DFT results

formula; symmetry; case; theory; ħω_min of the three Cl normal modes (frozen host) [meV]; Cl vibrational energy ħω (middle of three modes, frozen host lattice) [meV]; highest vibrational mode energy ħω of Cl (host atoms fixed) [meV]
vanadium aluminum carbide; No. 194; interstitial Cl diffusion, at the highest saddle for diffusion in three dimensions, Cl next to 6 V, host C displaced off the lattice sites; DFT (r2SCAN); 46; 49; 53